Q: What does r²SCAN give for In substituting for Sc (6-fold site) in Sc8C3NS3 (space group R-3m) (1 in 16)?
A: The density of states within about 0.4 eV of the Fermi energy is 0.300 states/eV per atom.

Q: What does OFR2 give for Sr2Cu4InGe3 (space group P-4m2)?
A: The density of states within about 0.4 eV of the Fermi energy is 0.434 states/eV per atom.